Formula  Symmetry  Case  Method  Remark  Result
an O vacancy with added H near the interface of amorphous SiO2 on amorphous InGaZnO4  -  6.4 Å into the amorphous InGaZnO4 from interface 1  HISS  one site in one model; the passivant doesn't stay bonded at the defect; includes a wider rearrangement of the stack; an unsure charge correction; not checked against measurements  binding energy (positive if bound) relative to a free H atom (Fermi level at the CBM of amorphous InGaZnO4) 2.78 eV
Kr + Rb system (two neutral atoms in free space)  -  lowest electronic state found, unrestricted calculation  scalar-relativistic r2SCAN  -  expectation value of S² (0.7 Å apart) 0.75; expectation value of S² (0.8 Å apart) 0.75; expectation value of S² (0.9 Å apart) 0.75; expectation value of S² (1 Å apart) 3.75; expectation value of S² (1.1 Å apart) 3.75; expectation value of S² (1.2 Å apart) 3.75
gamma-InSe  R3m  interstitial Na  HSE  -  distance from the Na atom to its nearest neighbour, Se (charge +1) 2.84 Å
amorphous Si<sub>3</sub>N<sub>4</sub> with 4.3×10¹⁴ cm⁻² NH<sub>2</sub> and 4.3×10¹⁴ cm⁻² NH  -  reaction N-H* + MoO2Cl2 → N-MoO2Cl* + HCl at a full inhibitor layer of dichlorodimethylsilane (bound by SiMe2Cl2 + H* → SiC2H6Cl* + HCl; 2.6 per nm²), in-plane cell area 1.16 nm², pressure of the gas 10 Pa  transition-state theory on HSE06-D3(BJ)//r2SCAN+rVV10  not checked against measurements; its edge-sharing tetrahedra may be unusually reactive; one patch of a glass that a learned potential made; the slab has a lower form; with estimated vibrations  Arrhenius activation energy of the reaction from the adsorbed state (400 °C) 1.30 eV; log10 of the rate constant of the reaction from the adsorbed state in s⁻¹ (400 °C) 3.5; log10 of the reverse rate constant in s⁻¹ (400 °C) 9.7; log10 of the reaction probability per collision (400 °C) -8.1